Simulation summary

| crystal | symmetry | system | method | remark | result |
|---|---|---|---|---|---|
| Ca2V2S3O3 | Fmm2, orthorhombic | - | PET-OMat-S (machine-learned potential) | not the ground state; doubtful: it relaxed to a cell whose proportions differ from the given one's by over 8% | min. optical phonon freq. at Γ (imag. as negative) -87.05 cm-1 |
| MoGaOF2 | P4/mmm, tetragonal | - | vdW-DF-cx | - | DOS near EF (about ±0.2 eV) 0.586 states/eV per atom |
| WGe2 (tungsten digermanide) | I4/mmm, tetragonal | - | SCAN+rVV10 | - | ΔHf 0.02 eV per atom |
| Fe4ZnGa | C2/m | spins up-up-down | DFT (LDA) | - | DOS near EF (about ±0.4 eV) 1.074 states/eV per atom; spin polarization near the Fermi level 7.84 %; largest local magnetic moment (spin contribution) 1.920 Bohr magnetons; energy referenced to the calculation started from parallel spins 111.3 meV per Fe atom |
| PdCo3GeSi3 | R3, rhombohedral | - | DFT-PBEsol | - | ΔHf -0.51 eV per atom |
| AuZnAs | P-43m, cubic | - | hybrid DFT (HSE06) | - | calculated band gap 0.00 eV |
| IrCu3Al3 | R3m, rhombohedral | - | PET-MAD-S 1.6 (machine-learned potential) | without LO-TO splitting | highest Γ-point phonon frequency 413 cm-1 |
| Pt5CuP | P4/mmm, tetragonal | constrained to the Pt5AgP lattice | DFT (r2SCAN) | - | C33 254.0 GPa; C44 48.51 GPa; ν_VRH 0.361; polycrystalline longitudinal sound velocity 3.993 km/s; transverse elastic wave velocity in the polycrystal 1.860 km/s; ΘD (elastic) 249.9 K |
| Ba2WTiO6 | Fm-3m, cubic | constrained to the Sr2WTiO6 lattice | DFT (r2SCAN) | - | average nearest-neighbor distance ⟨dNN⟩ 2.131 Å; mean bond length between the Ba site and its 12 nearest neighbours 2.791 Å |
| Hf4MoSi3C8 | P3m1, trigonal | - | WC | - | DOS near EF (about ±0.4 eV) 0.247 states/eV per atom |
| SrPbSCl2 | P2/m, monoclinic | - | DFT (r2SCAN) | doubtful: it includes the strain energy of another functional's geometry | ΔHf -1.86 eV per atom |
| BaCa3Te4 | Cmmm, orthorhombic | - | DFT (r2SCAN) | - | transverse elastic wave velocity in the polycrystal 2.266 km/s; ΘD (elastic) 227.8 K |
| NaFeF6 | R-3, rhombohedral | - | DFT-PBEsol | - | volume 12.2 Å³ per atom |
| Ga2AlAsP2 | C2221 | - | DFT-PBEsol | - | calculated smallest direct gap 1.355 eV |
| Ag5SbSe4 | C2/m, monoclinic | - | DFT (r2SCAN) | - | calculated band gap 0.00 eV |
| SrCa5Pt3Li3 | Cm | - | DFT (r2SCAN) | - | calculated band gap 0.00 eV |